First-principles data

MnBiS2Cl (Pnma), (010) surface, 5.7 Å film by HSE06 (remark: not the ground state) → E_vac − E_CBM 4.2 eV